At the RPBE level, a single Sn adatom at a close-packed step of Cu(100) shows an energy at the step's foot relative to the terrace of -0.320 eV.

According to HSE06, Be_Si in diamond cubic Si (charge -1, spin 1/2, about Cs symmetry, nucleus: Be with 4 Si at 2.20 to 2.33 Å, part of the defect, 2.33 Å from the atom with the most spin) (remark: probably depends on the cell's size) has an isotropic ⁹Be hyperfine coupling a of -1.46 MHz, an axial ⁹Be hyperfine coupling b (A∥ = a + 2b) of -1.82 MHz, a quadrupole coupling eQVzz/h of ⁹Be of 0.72 MHz, a field-gradient asymmetry η of 0.05, a net spin on the atom (in its Voronoi cell) of 0.123 electrons and a net s spin on the atom (in its PAW sphere) of 0.002 electrons.

According to LAK on r2SCAN geometries, an O atom (bonded to 2 In and 1 Zn; to 4 In without the defect; 3.06 Å from the defect) at an O vacancy holding two H (charge 0; as two H on metals; the missing O was bonded to 4 In; nearest metals In at 1.7 Å, In at 2.4 Å, In at 2.4 Å, In at 2.8 Å and Zn at 3.7 Å) in In-Zn-O in the amorphous phase (In:Zn at. ratio 2:1) (remark: such values missed their lab check; a learned potential made the glass; includes a lasting rearrangement of the glass) has a quadrupole coupling C_Q of ¹⁷O of 3.14 MHz.

At the HSE06 level, N_O–Ga_In in bixbyite In₂O₃ (charge +3, spin 1, on the In site with 6 O at a mean 2.19 Å, about C1 symmetry, nucleus: Ga with 4 O at 1.89 to 1.97 Å and 1 N at 2.06 Å, part of the defect, 2.06 Å from the atom with the most spin) (remark: the ground state is unsure; the isotropic part lacks core polarization) shows an isotropic ⁶⁹Ga hyperfine coupling a of 60.5 MHz and an axial ⁶⁹Ga hyperfine coupling b (A∥ = a + 2b) of 12.9 MHz.

According to rev-vdW-DF2//r2SCAN+rVV10, the etch step (*Si)3CH + F2(g) → (*Si)2CHF + *SiF (F2 breaking the C-Si back bond) on 4H-SiC(0001̄) with a monolayer of H (one on each outermost C atom) (supercell cross-section 0.98 nm²) (remark: not checked against measurements; on the hexagonally stacked one of this polytype's two terraces) has a reaction energy (from the separated reactants to the product) of -1.99 eV.

According to r2SCAN, an O atom (bonded to 3 In; 3.37 Å from the defect) at interstitial H (charge +1; as a hydroxyl; nearest metals In at 2.6 Å, In at 2.7 Å, In at 2.8 Å, In at 2.9 Å and In at 3.1 Å) in In-Zn-O in the amorphous phase (In:Zn at. ratio 5:1) (remark: such values missed their lab check; a learned potential made the glass) has a quadrupole coupling C_Q of ¹⁷O of 4.65 MHz and a field-gradient asymmetry η of 0.39.

According to ωB97M-V/SMD//B3LYP-D4, the breaking of the Si-O bond in Si(OH)₃-OH with HF₂⁻ as the aqueous etching species (6 additional explicit water molecules, 1 M etchant, associative mechanism) (remark: this method missed its lab check) has a Gibbs energy of the reactant complex relative to the separated reactants (25 °C) of 21.9 kJ/mol, a Gibbs energy of the first transition state relative to the separated reactants (Si-F forms, 25 °C) of 53.0 kJ/mol, a Gibbs energy of the first intermediate relative to the separated reactants (adduct, 25 °C) of 42.8 kJ/mol, a Gibbs energy of the second intermediate relative to the separated reactants (adduct, 25 °C) of 23.2 kJ/mol, a Gibbs energy of the third transition state relative to the separated reactants (Si-O breaks, 25 °C) of 27.7 kJ/mol and a Gibbs energy of the product complex relative to the separated reactants (25 °C) of -1.9 kJ/mol.

According to rev-vdW-DF2, the band of the O-H stretch of hydrogen-bonded OH bonded to two Hf (2 modes per cell) at the reacting site before the step O-H* + Si(nPr)Cl3 → O-Si(nPr)Cl2* + HCl on hydroxylated m-HfO₂(1̄11) with 2.3 terminal and 2.3 bridging OH groups per nm² (supercell cross-section 1.3 nm²) has a mean length of the stretching bonds of 1.012 Å.

At the transition-state theory on r2SCAN+rVV10 level, one Ar atom in amorphous InGaZnO4 (at one cell's bottleneck, in a ring of 3 Ga, 2 In and 5 O atoms, centred 1.79 Å from the nearest atom of the undisturbed glass, closest contact Ar to O 2.47 Å) (remark: not checked against measurements; a learned potential made the glass; bonds of the glass change; a lower path may be missing; uncertain by an order of magnitude or more; a real film may be far more permeable) shows a log10 of the permeability in mol/(m s Pa) (that cell's, dilute gas, 25 °C) of -92.8, a log10 of the permeability in mol/(m s Pa) (that cell's, dilute gas, 200 °C) of -63.6 and a log10 of the permeability in mol/(m s Pa) (that cell's, dilute gas, 400 °C) of -48.9.

At the RPBE on r2SCAN+rVV10 geometries level, a short-circuited TiN(111)/Hf₀.₅Zr₀.₅O₂(001)/TiN(111) capacitor with a polar Pca2_1 film and Ti-terminated electrodes (8 cation planes thick, ordered alloy, rock-salt TiN strained to fit the film, abrupt single-domain model, polarization counted from cubic fluorite, with 1/2 O removed and 1/2 N added for each outermost cation at its top interface) (remark: not checked against measurements; such voltages were far off in lab checks, mostly with the wrong sign) shows a built-in voltage (top electron barrier minus bottom, at zero displacement field) of 0.14 V.

At the rev-vdW-DF2 level, the HCHO/Ir(100) adsorption system (remark: this method missed its lab check on binding energies) shows a harmonic free energy of adsorption at 10 Pa (200 °C) of -0.22 eV, a harmonic free energy of adsorption at 10 Pa (300 °C) of 0.04 eV and a harmonic free energy of adsorption at 10 Pa (400 °C) of 0.31 eV.

According to PBEsol, Ni at the coincidence-site interface formed by Ru(0001) and WC-structure TaN(0001) with N termination (Γ = 1/1.01 atoms/nm², 16:13 interface supercell, twisted by 13.9°, TaN lattice strained 2.2% and 2.2%) (remark: the same calculation in r2SCAN missed its lab check; an idealized interface, with no sites tried inside the TaN; the fracture surfaces are metastable) has a Rice-Wang change in the work of separation per solute atom (negative if embrittling) (solute on the Ru fracture surface) of 0.10 eV.